DFT results

Compound & Symmetry & System & Method & Remark & Result \\
\hline
Au₃HgPt₄Zr & Fmm2 & - & WC & doubtful: it includes the strain energy of another functional's geometry & energy of mixing from ZrPt4Au4 and ZrPt4Hg4 in the I4/mmm structure -14.09 meV/atom \\
Ca2Pt3Zn & R-3m & neutral N interstitial, 24-atom cell & r2SCAN+SOC & - & density of states within about 0.4 eV of the Fermi level 0.349 states/eV per atom \\
Cd2B2O5 & P-1 & Cu substituting for Cd (site 2 of 2), 1 in 8 & GGA-PBEsol & - & net spin moment of the cell 1 μB; largest spin moment on one atom 0.643 μB \\
Co2Ni2PdPt5Cu6 & P1 & - & r2SCAN meta-GGA & - & volume 13 Å³ per atom \\
SbAs2Se6 & C2/c & (010) surface, 10.4 Å film & GGA-PBEsol & - & mean distance to the nearest neighbour 2.489 Å; distance between the film's outermost nuclei 10.32 Å; shortest distance between two atoms 2.330 Å \\
A15 SnMo₃ & - & Sc_Mo, substitution level 1/24 & r2SCAN+D3(BJ)-ATM & - & substitution energy -0.8 eV \\
Ba2CdSb2 & Cmc21 & (100) surface, 7.3 Å film & HSEsol & - & electron affinity 3.0 eV \\
SbAsO₃ & - & V_Sb× in a sheet, 30 atoms per supercell, pure elements as reference & r2SCAN meta-GGA & - & defect formation energy 4.4 eV \\
CdLiPSe₄ & I4̄ & (100) slab, slab thickness = 6.2 Å & GGA-PBEsol & - & surface energy 0.2 J/m² \\
AlGa₂As₃ & R3 & - & r2SCAN meta-GGA & - & lattice constant a 6.924 Å; lattice constant c 19.77 Å \\
LuKO₂ & P6₃/mmc & (112̄0) slab, slab thickness = 5.0 Å & r2SCAN+D3(BJ)-ATM & - & surface energy 1.5 J/m² \\
Ni₈YCa₃ & Cm & Ca_Ni× (site 2 of 4), 36 atoms per supercell & GGA-PBEsol & - & density of states within about 0.4 eV of the Fermi level 0.771 states/eV per atom \\